Relaxed structures from a DFT study of B on Si's site next to a vacancy of N in Si2N2O (Cmc21)

They can include metastable forms and reference structures, such as a clean host or a free molecule. Learned potentials proposed many of the starting structures, and made any amorphous part.

A periodic cell (BN63O32Si63), relaxed in HSE06:
159
Lattice="-4.4433 -8.2584 -9.7141 4.4433 8.2584 -9.7141 13.33 2.7528 0" pbc="T T T"
N 1.956 -0.682 -17.751
N 6.397 2.057 -17.781
N 11.358 2.114 -17.707
O 8.873 1.116 -17.22
O 13.32 3.897 -17.183
Si 1.567 0.821 -16.987
Si 7.294 0.79 -17.038
Si 10.453 0.856 -16.955
Si 11.739 3.621 -16.923
N 6.892 0.65 -15.367
N 2.479 -2.069 -15.333
N 1.956 0.673 -15.32
N 10.828 0.752 -15.268
N 2.492 3.429 -15.313
N 6.426 3.415 -15.341
N 11.376 3.532 -15.217
O -0.017 -1.106 -14.775
O 8.898 -1.11 -14.809
O 4.424 1.625 -14.75
O 8.905 4.402 -14.673
Si 1.566 -0.826 -14.563
Si 7.311 -0.84 -14.598
Si 10.469 -0.786 -14.552
Si 6.013 1.912 -14.582
Si 7.307 4.676 -14.554
Si 2.841 1.923 -14.544
Si 11.757 2.009 -14.489
Si 10.466 4.822 -14.426
N 2.489 -3.43 -12.904
N 6.398 -3.433 -12.912
N 1.929 -0.681 -12.885
N 6.932 -0.686 -12.922
N 10.849 -0.654 -12.879
N 2.366 2.076 -12.889
N 6.407 2.068 -12.916
N 6.87 4.831 -12.901
N 15.272 7.589 -12.888
N 11.416 2.126 -12.781
O 0 -4.362 -12.366
O 4.439 -1.608 -12.4
O 8.888 1.149 -12.38
O 4.404 3.816 -12.383
O 8.879 6.588 -12.404
O 13.187 3.756 -12.305
Si 10.472 6.251 -12.331
Si 6.012 -1.928 -12.155
Si 7.312 0.821 -12.159
Si -1.575 -4.671 -12.13
Si 1.576 -4.681 -12.149
Si 2.868 -1.923 -12.143
Si 1.482 0.809 -12.12
Si 10.452 0.841 -12.101
Si 2.822 3.568 -12.128
Si 5.99 3.563 -12.149
Si 7.299 6.324 -12.145
B 12.027 3.126 -11.911
N 10.915 6.086 -10.643
N -1.961 -4.841 -10.463
N 1.965 -4.841 -10.482
N 6.945 -4.818 -10.462
N 2.511 -2.076 -10.468
N 6.382 -2.074 -10.48
N 1.909 0.68 -10.454
N 6.924 0.676 -10.489
N 11.459 3.328 -10.549
N 2.475 3.441 -10.45
N 6.393 3.43 -10.483
N 6.946 6.18 -10.469
N 11.342 8.902 -10.512
N 10.823 0.644 -10.44
N 15.279 8.96 -10.449
O -0.007 -6.652 -9.957
O 4.425 1.607 -9.961
O 8.926 4.333 -10.019
O 13.335 7.126 -9.964
O 4.451 -3.91 -9.939
O 0.015 -1.23 -9.929
O 8.871 -1.164 -9.945
O 4.437 7.112 -9.909
Si 10.533 4.604 -9.837
Si 11.742 7.378 -9.799
Si 1.571 -6.353 -9.736
Si -1.578 -6.346 -9.707
Si 2.878 -3.591 -9.718
Si 6.022 -3.579 -9.705
Si 10.443 -0.859 -9.695
Si 1.577 -0.845 -9.702
Si 7.3 -0.827 -9.726
Si 2.85 1.928 -9.708
Si 6.002 1.924 -9.731
Si 11.773 1.864 -9.694
Si 7.352 4.662 -9.736
Si 6.018 7.42 -9.707
Si 14.898 7.453 -9.69
Si 16.196 10.204 -9.673
N 6.92 -0.661 -8.06
N 6.392 2.083 -8.064
N 6.961 4.818 -8.062
N 10.866 4.797 -8.136
N 11.357 7.548 -8.118
N -1.957 -6.196 -8.035
N 2.488 -3.439 -8.048
N 6.4 -3.416 -8.033
N 1.958 -0.679 -8.035
N 10.833 -0.7 -8.027
N 2.491 2.086 -8.031
N 11.392 2.05 -8.037
N 15.285 7.608 -8.015
O 0.004 -4.386 -7.508
O 4.435 -1.613 -7.526
O 8.894 1.143 -7.544
O 4.446 3.909 -7.533
O 13.336 3.887 -7.523
O 8.895 6.618 -7.529
Si -1.571 -4.694 -7.271
Si 1.584 -4.696 -7.295
Si 2.865 -1.933 -7.284
Si 6.011 -1.908 -7.296
Si 1.579 0.831 -7.28
Si 7.315 0.846 -7.314
Si 10.461 0.815 -7.282
Si 2.873 3.598 -7.277
Si 6.021 3.591 -7.305
Si 11.761 3.572 -7.311
Si 7.319 6.327 -7.291
Si 10.473 6.291 -7.344
N 10.871 6.157 -5.665
N 2.488 -2.079 -5.613
N 6.403 -2.02 -5.636
N 1.957 0.69 -5.609
N 6.949 0.721 -5.643
N 10.848 0.68 -5.612
N 6.392 3.449 -5.63
N 11.368 3.426 -5.637
N 2.499 3.465 -5.601
O 0.004 -1.13 -5.087
O 8.9 -1.121 -5.13
O 4.44 1.626 -5.104
O 8.886 4.378 -5.101
Si 1.579 -0.821 -4.856
Si 7.333 -0.782 -4.906
Si 10.468 -0.82 -4.852
Si 2.868 1.946 -4.854
Si 6.014 1.945 -4.876
Si 11.757 1.931 -4.859
Si 7.311 4.685 -4.862
Si 10.465 4.674 -4.874
N 1.96 -0.672 -3.185
N 6.944 -0.682 -3.243
N 2.487 2.085 -3.182
N 6.394 2.075 -3.205
N 11.374 2.079 -3.186
O 8.881 1.146 -2.657
O 13.331 3.895 -2.664
Si 7.304 0.818 -2.455
Si 1.575 0.831 -2.425
Si 10.456 0.84 -2.413
Si 11.757 3.583 -2.425
N 1.946 0.67 -0.753

A periodic cell (BN63O32Si63, charge -2), relaxed in HSE06:
159
Lattice="-4.4433 -8.2584 -9.7141 4.4433 8.2584 -9.7141 13.33 2.7528 0" pbc="T T T"
N 1.968 -0.679 -17.767
N 11.379 2.065 -17.751
N 6.422 2.106 -17.747
O 8.899 1.119 -17.224
O 13.337 3.876 -17.24
Si 1.582 0.823 -17.003
Si 7.316 0.843 -16.998
Si 10.475 0.798 -17
Si 11.758 3.58 -16.999
N 2.484 -2.071 -15.344
N 1.963 0.679 -15.336
N 6.933 0.676 -15.328
N 10.86 0.669 -15.331
N 2.479 3.43 -15.33
N 6.4 3.432 -15.319
N 11.387 3.435 -15.327
O 0.011 -1.133 -14.813
O 8.896 -1.126 -14.811
O 4.445 1.617 -14.795
O 8.896 4.328 -14.798
Si 1.591 -0.827 -14.56
Si 7.322 -0.83 -14.568
Si 10.479 -0.845 -14.582
Si 2.868 1.926 -14.567
Si 6.023 1.929 -14.572
Si 11.768 1.925 -14.578
Si 7.324 4.676 -14.566
Si 10.458 4.681 -14.575
N 2.476 -3.412 -12.915
N 6.39 -3.437 -12.894
N 1.971 -0.673 -12.908
N 6.966 -0.691 -12.892
N 10.853 -0.688 -12.907
N 2.474 2.08 -12.905
N 6.42 2.059 -12.9
N 11.372 2.077 -12.913
N 6.959 4.803 -12.881
N 10.827 4.839 -12.902
N 15.292 7.585 -12.901
O 4.459 -1.595 -12.492
O 0.004 -4.377 -12.378
O 4.456 3.873 -12.406
O 13.305 3.894 -12.438
O 8.875 6.66 -12.367
O 8.916 1.13 -12.324
Si -1.563 -4.703 -12.163
Si 1.548 0.811 -12.16
Si 11.741 3.586 -12.155
Si 7.298 6.329 -12.151
Si 1.591 -4.643 -12.12
Si 2.886 -1.915 -12.067
Si 5.997 -1.922 -12.149
Si 7.334 0.814 -12.135
Si 10.5 0.818 -12.137
Si 2.877 3.579 -12.148
Si 6.029 3.565 -12.145
Si 10.449 6.343 -12.14
N -1.952 -4.837 -10.484
N 1.959 -4.795 -10.454
N 6.939 -4.818 -10.461
N 6.382 -2.081 -10.47
N 2.634 -2.041 -10.463
N 6.935 0.672 -10.469
N 10.951 0.676 -10.476
N 1.851 0.8 -10.49
N 6.397 3.424 -10.471
N 11.328 3.448 -10.495
N 2.535 3.478 -10.472
N 6.922 6.18 -10.475
N 10.832 6.201 -10.467
N 15.271 8.95 -10.462
N 11.383 8.956 -10.465
O 8.905 -1.098 -9.963
O 4.443 1.608 -10.036
O 13.331 7.119 -9.957
O 0.016 -6.644 -9.925
O 0.078 -0.819 -9.921
O 8.878 4.385 -9.923
O 4.442 7.123 -9.945
O 4.444 -3.997 -9.828
Si -1.562 -6.334 -9.717
Si 1.595 -6.289 -9.707
Si 5.988 -3.59 -9.693
Si 2.871 -3.468 -9.703
Si 7.314 -0.837 -9.715
Si 10.492 -0.818 -9.722
Si 2.875 1.94 -9.732
Si 6.002 1.913 -9.726
Si 11.808 1.978 -9.708
Si 7.299 4.678 -9.714
Si 10.457 4.692 -9.706
Si 6.019 7.434 -9.721
Si 11.757 7.447 -9.714
Si 14.91 7.432 -9.714
Si 16.196 10.192 -9.711
B 1.149 -0.011 -9.521
N 2.549 1.984 -8.06
N 6.376 2.064 -8.051
N -1.956 -6.182 -8.047
N 6.419 -3.42 -8.031
N 2.454 -3.344 -8.012
N 6.943 -0.686 -8.041
N 10.843 -0.679 -8.044
N 11.363 2.08 -8.046
N 6.914 4.822 -8.047
N 10.872 4.828 -8.041
N 15.281 7.542 -8.042
N 11.372 7.592 -8.042
Si 1.602 0.502 -7.583
O 0.001 -4.379 -7.501
O 4.435 -1.586 -7.507
O 8.878 1.14 -7.52
O 4.426 3.887 -7.523
O 8.894 6.622 -7.526
Si -1.57 -4.679 -7.283
Si 1.6 -4.623 -7.285
Si 5.99 -1.918 -7.284
Si 2.796 -1.761 -7.265
Si 7.301 0.825 -7.287
Si 10.458 0.833 -7.29
Si 2.853 3.494 -7.3
Si 5.995 3.573 -7.287
Si 11.78 3.572 -7.252
O 13.345 3.825 -7.341
Si 7.313 6.324 -7.29
Si 10.475 6.328 -7.283
N 1.955 0.634 -5.674
N 2.512 -2.087 -5.556
N 6.391 -2.069 -5.61
N 6.925 0.686 -5.613
N 10.832 0.677 -5.616
N 2.482 3.409 -5.626
N 6.394 3.433 -5.622
N 11.325 3.412 -5.597
N 10.848 6.181 -5.61
O -0.009 -1.164 -5.074
O 8.878 -1.137 -5.078
O 4.435 1.619 -5.089
O 8.872 4.381 -5.104
Si 1.581 -0.816 -4.876
Si 7.3 -0.819 -4.854
Si 10.456 -0.826 -4.856
Si 2.826 1.865 -4.912
Si 7.297 4.69 -4.85
Si 6 1.938 -4.848
Si 11.756 1.921 -4.848
Si 10.443 4.675 -4.847
N 1.925 -0.691 -3.176
N 6.921 -0.667 -3.181
N 2.485 2.057 -3.209
N 6.4 2.092 -3.18
N 11.377 2.073 -3.172
O 8.886 1.132 -2.669
O 13.326 3.903 -2.647
Si 1.573 0.823 -2.439
Si 7.306 0.844 -2.425
Si 10.46 0.829 -2.422
Si 11.753 3.584 -2.419
N 1.963 0.679 -0.762

A periodic cell (BN63O32Si63, charge -2), relaxed in HSE06:
159
Lattice="-4.4433 -8.2584 -9.7141 4.4433 8.2584 -9.7141 13.33 2.7528 0" pbc="T T T"
N 1.968 -0.686 -17.763
N 11.372 2.04 -17.764
N 6.451 2.145 -17.746
O 13.318 3.872 -17.275
O 8.906 1.097 -17.24
Si 1.568 0.827 -17.027
Si 10.481 0.756 -17.02
Si 7.319 0.853 -17.003
Si 11.741 3.563 -17.019
N 10.864 0.645 -15.352
N 1.949 0.692 -15.363
N 2.472 3.448 -15.357
N 2.51 -2.065 -15.342
N 6.932 0.689 -15.334
N 6.394 3.446 -15.307
N 11.381 3.426 -15.345
O 0.007 -1.143 -14.858
O 8.883 -1.126 -14.815
O 4.439 1.625 -14.826
O 8.899 4.311 -14.797
Si 10.476 -0.869 -14.603
Si 1.581 -0.82 -14.602
Si 7.312 -0.822 -14.577
Si 2.861 1.942 -14.605
Si 6.013 1.934 -14.574
Si 11.763 1.911 -14.601
Si 10.462 4.673 -14.578
Si 7.334 4.664 -14.528
N 1.949 -0.649 -12.957
N 2.467 2.106 -12.957
N 2.484 -3.368 -12.871
N 6.382 -3.42 -12.909
N 6.929 -0.681 -12.906
N 10.85 -0.696 -12.928
N 6.402 2.06 -12.899
N 11.37 2.073 -12.938
N 10.82 4.84 -12.907
N 15.302 7.598 -12.924
N 6.973 4.789 -12.849
O 13.299 3.918 -12.504
O 0.001 -4.363 -12.394
O 8.903 1.118 -12.362
O 4.457 3.884 -12.388
O 8.867 6.663 -12.363
O 4.423 -1.581 -12.347
Si -1.568 -4.701 -12.169
Si 1.541 0.846 -12.211
Si 10.491 0.813 -12.161
Si 2.874 3.582 -12.169
Si 11.75 3.584 -12.175
Si 1.581 -4.619 -12.115
Si 5.99 -1.914 -12.142
Si 2.822 -1.834 -12.055
Si 7.324 0.817 -12.14
Si 6.026 3.561 -12.126
Si 7.293 6.325 -12.128
Si 10.441 6.344 -12.142
N 1.914 0.713 -10.593
N -1.943 -4.828 -10.489
N 6.845 -4.831 -10.471
N 6.415 -2.076 -10.477
N 6.946 0.674 -10.468
N 10.925 0.68 -10.504
N 2.498 3.432 -10.505
N 6.414 3.416 -10.46
N 11.372 3.444 -10.512
N 6.93 6.17 -10.451
N 10.83 6.209 -10.472
N 15.288 8.925 -10.48
N 11.386 8.994 -10.462
N 1.934 -4.714 -10.434
N 2.413 -1.849 -10.399
O 4.453 1.612 -10.053
O 8.911 -1.108 -9.969
O 0.096 -0.972 -10.015
O 13.317 7.138 -9.976
O 4.435 7.167 -9.961
O 0.031 -6.61 -9.918
O 4.358 -3.756 -9.903
O 8.906 4.378 -9.878
B 1.487 -0.514 -9.771
Si 2.853 1.871 -9.796
Si 11.866 1.95 -9.75
Si -1.554 -6.324 -9.723
Si 1.605 -6.242 -9.701
Si 5.948 -3.557 -9.708
Si 2.77 -3.347 -9.669
Si 7.331 -0.832 -9.715
Si 10.495 -0.807 -9.742
Si 6.003 1.91 -9.719
Si 7.318 4.665 -9.696
Si 10.498 4.681 -9.712
Si 6.021 7.434 -9.719
Si 14.906 7.403 -9.737
Si 11.747 7.467 -9.724
Si 16.179 10.188 -9.725
N -1.961 -6.179 -8.058
N 10.839 -0.675 -8.063
N 2.531 1.885 -8.117
N 11.352 2.064 -8.094
N 10.967 4.83 -8.057
N 15.273 7.491 -8.062
N 11.356 7.61 -8.053
N 6.373 -3.44 -8.04
N 2.413 -3.278 -7.981
N 6.947 -0.695 -8.04
N 6.373 2.056 -8.041
N 6.894 4.81 -8.037
Si 1.69 0.293 -7.759
O 8.906 6.564 -7.555
O -0.003 -4.38 -7.513
O 4.438 -1.577 -7.493
O 8.87 1.135 -7.523
O 13.431 3.575 -7.534
O 4.399 3.814 -7.523
Si -1.578 -4.67 -7.305
Si 1.591 -4.602 -7.267
Si 5.997 -1.924 -7.282
Si 7.298 0.821 -7.28
Si 10.455 0.839 -7.317
Si 2.82 3.403 -7.328
Si 11.854 3.523 -7.307
Si 5.977 3.562 -7.274
Si 7.32 6.31 -7.296
Si 10.496 6.315 -7.303
Si 2.826 -1.751 -7.158
N 6.396 -2.074 -5.611
N 1.934 0.621 -5.61
N 6.916 0.694 -5.604
N 10.826 0.695 -5.636
N 2.453 3.369 -5.648
N 11.404 3.431 -5.63
N 6.387 3.453 -5.6
N 10.842 6.188 -5.624
N 2.539 -2.086 -5.484
O -0.004 -1.218 -5.053
O 8.874 -1.124 -5.079
O 4.432 1.631 -5.064
O 8.887 4.364 -5.085
Si 10.455 -0.809 -4.875
Si 2.807 1.84 -4.895
Si 11.772 1.922 -4.864
Si 10.47 4.671 -4.874
Si 1.573 -0.81 -4.834
Si 7.296 -0.813 -4.85
Si 5.993 1.95 -4.835
Si 7.313 4.703 -4.827
N 6.91 -0.655 -3.178
N 2.481 2.055 -3.189
N 6.413 2.12 -3.167
N 11.363 2.09 -3.192
N 1.891 -0.708 -3.125
O 8.888 1.133 -2.67
O 13.307 3.912 -2.592
Si 1.562 0.824 -2.42
Si 10.465 0.831 -2.437
Si 7.307 0.857 -2.424
Si 11.727 3.594 -2.419
N 1.979 0.679 -0.75

A periodic cell (BN63O32Si63), relaxed in DD-r2SCAN (31.1% exact exchange):
159
Lattice="-4.4162 -8.2106 -9.6588 4.4162 8.2106 -9.6588 13.2486 2.7369 0" pbc="T T T"
N 6.354 2.045 -17.675
N 1.94 -0.678 -17.646
N 11.295 2.101 -17.602
O 8.82 1.113 -17.122
O 13.24 3.879 -17.087
Si 1.558 0.818 -16.888
Si 7.251 0.787 -16.939
Si 10.39 0.853 -16.855
Si 11.67 3.603 -16.825
N 6.855 0.649 -15.275
N 2.47 -2.054 -15.241
N 1.94 0.673 -15.229
N 10.758 0.751 -15.177
N 2.483 3.413 -15.221
N 6.383 3.398 -15.25
N 11.313 3.514 -15.127
O -0.016 -1.1 -14.692
O 8.845 -1.105 -14.725
O 4.398 1.615 -14.666
O 8.853 4.375 -14.588
Si 1.556 -0.82 -14.477
Si 7.268 -0.835 -14.512
Si 10.405 -0.781 -14.466
Si 2.826 1.913 -14.459
Si 5.977 1.901 -14.497
Si 7.265 4.649 -14.469
Si 11.686 1.998 -14.404
Si 10.404 4.793 -14.342
N 2.48 -3.411 -12.826
N 6.355 -3.414 -12.834
N 1.913 -0.678 -12.807
N 6.896 -0.683 -12.844
N 10.778 -0.652 -12.802
N 2.357 2.064 -12.812
N 6.364 2.056 -12.838
N 6.834 4.803 -12.823
N 15.174 7.545 -12.81
N 11.349 2.111 -12.706
O 0.001 -4.334 -12.296
O 4.413 -1.596 -12.331
O 8.834 1.144 -12.31
O 4.378 3.797 -12.314
Si 10.412 6.215 -12.257
O 8.828 6.551 -12.334
O 13.107 3.743 -12.238
Si 1.567 -4.652 -12.077
Si -1.564 -4.642 -12.058
Si 2.852 -1.91 -12.071
Si 5.975 -1.915 -12.083
Si 7.269 0.818 -12.086
Si 2.806 3.549 -12.056
Si 5.953 3.545 -12.077
Si 7.259 6.289 -12.073
Si 1.472 0.807 -12.049
Si 10.388 0.837 -12.029
B 11.955 3.112 -11.841
N 10.846 6.053 -10.576
N 11.393 3.311 -10.483
N -1.944 -4.81 -10.399
N 1.95 -4.81 -10.418
N 6.909 -4.786 -10.398
N 2.502 -2.06 -10.404
N 6.338 -2.058 -10.416
N 10.753 0.644 -10.376
N 1.892 0.679 -10.391
N 6.887 0.675 -10.425
N 2.466 3.425 -10.387
N 6.35 3.413 -10.419
N 6.91 6.148 -10.405
N 11.278 8.853 -10.448
N 15.182 8.912 -10.385
O 8.872 4.307 -9.962
O -0.006 -6.613 -9.901
O 4.426 -3.889 -9.883
O 0.016 -1.224 -9.874
O 8.817 -1.158 -9.888
O 4.398 1.597 -9.905
O 4.411 7.069 -9.853
O 13.255 7.085 -9.908
Si 10.468 4.578 -9.778
Si 1.562 -6.315 -9.678
Si 2.862 -3.57 -9.66
Si 7.256 -0.822 -9.667
Si 5.965 1.914 -9.673
Si 7.309 4.636 -9.677
Si 11.672 7.336 -9.741
Si -1.567 -6.308 -9.649
Si 5.986 -3.557 -9.647
Si 10.379 -0.854 -9.637
Si 1.568 -0.839 -9.644
Si 2.834 1.917 -9.65
Si 11.703 1.852 -9.636
Si 5.982 7.378 -9.649
Si 14.808 7.411 -9.632
Si 16.099 10.146 -9.615
N 10.795 4.768 -8.085
N 11.293 7.503 -8.067
N -1.938 -6.161 -7.985
N 2.479 -3.42 -7.998
N 6.357 -3.397 -7.982
N 1.941 -0.676 -7.985
N 6.883 -0.658 -8.009
N 10.762 -0.697 -7.977
N 11.329 2.037 -7.987
N 2.481 2.073 -7.981
N 6.348 2.071 -8.014
N 6.924 4.79 -8.011
N 15.188 7.564 -7.965
O 0.005 -4.356 -7.466
O 4.409 -1.6 -7.485
O 8.841 1.14 -7.501
O 4.42 3.89 -7.491
O 13.255 3.868 -7.48
O 8.841 6.583 -7.486
Si 1.574 -4.667 -7.251
Si 5.974 -1.895 -7.252
Si 7.273 0.843 -7.269
Si 5.984 3.572 -7.26
Si 11.69 3.552 -7.266
Si 10.409 6.256 -7.299
Si -1.56 -4.664 -7.227
Si 2.85 -1.92 -7.24
Si 1.57 0.828 -7.236
Si 10.398 0.812 -7.237
Si 2.858 3.579 -7.233
Si 7.276 6.292 -7.247
N 2.479 -2.064 -5.577
N 6.359 -2.005 -5.599
N 1.941 0.689 -5.573
N 6.913 0.72 -5.606
N 10.778 0.68 -5.576
N 2.49 3.448 -5.565
N 6.349 3.432 -5.593
N 11.305 3.409 -5.6
N 10.801 6.124 -5.628
O 0.005 -1.125 -5.057
O 8.847 -1.115 -5.102
O 4.414 1.615 -5.077
O 8.832 4.351 -5.073
Si 7.29 -0.777 -4.876
Si 1.571 -0.816 -4.825
Si 10.404 -0.814 -4.821
Si 2.852 1.935 -4.824
Si 5.978 1.934 -4.846
Si 11.688 1.92 -4.828
Si 10.401 4.647 -4.843
Si 7.268 4.659 -4.832
N 1.947 -0.669 -3.162
N 6.909 -0.679 -3.22
N 2.479 2.072 -3.16
N 6.351 2.062 -3.183
N 11.31 2.067 -3.163
O 13.251 3.875 -2.651
O 8.827 1.143 -2.642
Si 1.567 0.828 -2.409
Si 7.26 0.814 -2.439
Si 10.392 0.837 -2.396
Si 11.688 3.564 -2.408
N 1.93 0.67 -0.745

A periodic cell (BN63O32Si63, charge -2), relaxed in DD-r2SCAN (31.1% exact exchange):
159
Lattice="-4.4162 -8.2106 -9.6588 4.4162 8.2106 -9.6588 13.2486 2.7369 0" pbc="T T T"
N 1.949 -0.677 -17.666
N 11.312 2.05 -17.65
N 6.378 2.095 -17.646
O 8.843 1.115 -17.131
O 13.252 3.855 -17.149
Si 1.569 0.819 -16.909
Si 7.27 0.84 -16.903
Si 10.408 0.793 -16.906
Si 11.684 3.56 -16.904
N 2.472 -2.056 -15.258
N 1.943 0.678 -15.25
N 6.893 0.675 -15.241
N 10.787 0.666 -15.245
N 2.466 3.413 -15.244
N 6.353 3.415 -15.232
N 11.321 3.418 -15.24
O 0.009 -1.128 -14.736
O 8.839 -1.121 -14.734
O 4.415 1.607 -14.717
O 8.84 4.3 -14.719
Si 1.578 -0.822 -14.481
Si 7.276 -0.825 -14.487
Si 10.411 -0.842 -14.502
Si 2.848 1.915 -14.487
Si 5.982 1.918 -14.491
Si 11.695 1.913 -14.497
Si 7.278 4.649 -14.485
Si 10.392 4.653 -14.493
N 2.464 -3.391 -12.842
N 6.343 -3.419 -12.821
N 1.951 -0.669 -12.837
N 6.926 -0.689 -12.819
N 10.779 -0.687 -12.835
N 6.373 2.046 -12.827
N 2.461 2.068 -12.834
N 11.305 2.063 -12.841
N 6.921 4.774 -12.807
N 10.752 4.81 -12.829
N 15.192 7.541 -12.828
O 4.43 -1.581 -12.43
O 13.22 3.874 -12.376
O 0.001 -4.349 -12.313
O 8.858 1.126 -12.261
O 4.427 3.854 -12.341
O 8.818 6.625 -12.301
Si -1.556 -4.675 -12.096
Si 1.578 -4.613 -12.053
Si 5.957 -1.91 -12.083
Si 1.534 0.809 -12.095
Si 7.287 0.811 -12.068
Si 10.432 0.814 -12.071
Si 5.99 3.546 -12.078
Si 2.859 3.559 -12.081
Si 11.668 3.567 -12.088
Si 7.252 6.293 -12.082
Si 10.381 6.308 -12.073
Si 2.868 -1.898 -12.002
N -1.938 -4.808 -10.425
N 1.938 -4.761 -10.394
N 6.898 -4.788 -10.401
N 6.333 -2.067 -10.411
N 2.631 -2.025 -10.405
N 6.895 0.669 -10.41
N 10.874 0.674 -10.418
N 1.835 0.8 -10.438
N 6.352 3.405 -10.412
N 11.264 3.43 -10.436
N 2.523 3.459 -10.413
N 6.883 6.146 -10.414
N 10.758 6.168 -10.408
N 11.317 8.908 -10.405
N 15.171 8.9 -10.403
O 4.415 1.597 -9.985
O 0.014 -6.606 -9.873
O 8.847 -1.096 -9.912
O 0.076 -0.824 -9.877
O 8.823 4.357 -9.868
O 4.412 7.08 -9.894
O 13.247 7.076 -9.906
O 4.413 -3.978 -9.772
Si -1.553 -6.298 -9.663
Si 1.583 -6.25 -9.653
Si 7.266 -0.833 -9.661
Si 10.423 -0.815 -9.67
Si 2.856 1.926 -9.681
Si 5.963 1.902 -9.673
Si 11.737 1.963 -9.657
Si 7.254 4.649 -9.66
Si 10.392 4.664 -9.652
Si 5.98 7.39 -9.667
Si 11.683 7.405 -9.661
Si 14.816 7.387 -9.661
Si 16.095 10.132 -9.657
Si 5.947 -3.571 -9.639
Si 2.852 -3.446 -9.648
B 1.142 -0.018 -9.473
N -1.942 -6.148 -8.002
N 6.373 -3.402 -7.985
N 2.438 -3.321 -7.965
N 6.902 -0.683 -7.996
N 10.768 -0.677 -7.999
N 2.537 1.967 -8.016
N 6.329 2.05 -8.006
N 11.299 2.066 -8.002
N 6.873 4.792 -8.001
N 10.804 4.799 -7.996
N 11.305 7.548 -7.997
N 15.179 7.495 -7.996
O -0.003 -4.352 -7.464
O 4.405 -1.575 -7.468
Si 1.593 0.492 -7.539
O 8.822 1.137 -7.484
O 4.395 3.863 -7.485
O 8.838 6.582 -7.49
Si 10.391 0.83 -7.252
Si 2.832 3.471 -7.261
O 13.266 3.799 -7.303
Si 7.268 6.288 -7.251
Si -1.563 -4.651 -7.244
Si 1.585 -4.593 -7.245
Si 5.951 -1.906 -7.244
Si 2.78 -1.75 -7.222
Si 7.255 0.821 -7.247
Si 5.954 3.554 -7.247
Si 11.71 3.551 -7.213
Si 10.409 6.293 -7.244
N 6.344 -2.054 -5.577
N 1.936 0.631 -5.636
N 6.886 0.685 -5.581
N 10.758 0.675 -5.585
N 2.469 3.39 -5.595
N 6.346 3.417 -5.59
N 11.26 3.394 -5.565
N 10.775 6.147 -5.579
N 2.501 -2.071 -5.522
O -0.012 -1.161 -5.051
O 8.821 -1.132 -5.053
O 4.407 1.608 -5.065
O 8.815 4.353 -5.08
Si 2.808 1.854 -4.885
Si 1.568 -0.812 -4.847
Si 7.254 -0.814 -4.827
Si 10.389 -0.821 -4.83
Si 5.96 1.927 -4.822
Si 11.682 1.909 -4.822
Si 10.376 4.648 -4.822
Si 7.251 4.664 -4.824
N 1.903 -0.69 -3.155
N 6.881 -0.664 -3.163
N 2.473 2.043 -3.19
N 6.355 2.08 -3.162
N 11.311 2.06 -3.154
O 8.83 1.128 -2.66
O 13.242 3.884 -2.635
Si 1.56 0.819 -2.426
Si 7.26 0.842 -2.413
Si 10.393 0.825 -2.41
Si 11.679 3.565 -2.406
N 1.944 0.677 -0.757
